DFT results

When orthorhombic TmSc2Cu [Pnma] is calculated with DFT-r2SCAN, the resistivity × MFP, worst axis is 53.6 ×10⁻¹⁶ Ω m².
We ran DFT-r2SCAN on antiperovskite Mn3InN and found that its interband part of Im ε(ω) at a photon energy of 3 eV is 12 and its interband part of Im ε(ω) at a photon energy of 5 eV is 7.9.
When orthorhombic cesium hypophosphite [Pnma] is calculated with r2SCAN shifted to the HSE06 gap, the refractive index n (λ → ∞) is 1.54, the high-frequency dielectric constant is 2.38, the refractive index at a wavelength of 589 nm is 1.56, the Δn(λ → ∞) is 0.040, the refractive-index anisotropy at 589 nm is 0.041 and the Abbe number Vd is 58.
When monoclinic rubidium disilicate [C2/c] is calculated with DFT-r2SCAN, the electron effective mass along the a axis is 0.46 mₑ, the electron effective mass me* along the b direction is 0.47 mₑ and the me*[001] is 0.52 mₑ.
When monoclinic ZnGe13Si17P [Pm] is calculated with DFT-r2SCAN, the mean net atomic charge of Zn from Bader analysis is 0.37 e, the mean net atomic charge of Ge from Bader analysis is -0.19 e, the mean net atomic charge of Si from Bader analysis is 0.18 e and the mean net atomic charge of P from Bader analysis is -1.00 e.
We ran DFT-r2SCAN on tetragonal Mg3Zr [P4/mmm] and found that its mean Bader basin volume V_Bader of Mg is 16.4 Å^3 and its mean Bader basin volume V_Bader of Zr is 39.7 Å^3.
When monoclinic LiTl2LaBr6 [P21/c] is calculated with r2SCAN+rVV10, the mean Bader basin volume V_Bader of Li is 4.0 Å^3, the mean Bader basin volume V_Bader of Tl is 31.7 Å^3, the mean Bader basin volume V_Bader of La is 21.3 Å^3 and the mean Bader basin volume V_Bader of Br is 38.5 Å^3.
When C15H9N [Fdd2] is calculated with DFT-HSE06, the computed energy band gap is 2.95 eV.